## freestanding (101)-oriented HfO<sub>2</sub> thin film 8 cation layers thick, cut from the ferroelectric orthorhombic Pca2_1 phase, polar axis c, with 3 × (O replaced by 2 F) on each face per 36 Å² cell
r2SCAN+rVV10 results
remark: not checked against measurements; includes the effect of the field from its faces' net charge; it may have no barrier to the lower form; only metastable
surface excess energy per unit area, averaged over the top and bottom surfaces and referenced to the crystal and free HF and H<sub>2</sub>O at 0 K: -0.771 J m⁻²
relative energy (references: monoclinic P21/c bulk, free HF and free H<sub>2</sub>O, 0 K): -174.1 meV per cation
energy relative to the most stable structure found for this film: 35 meV per cation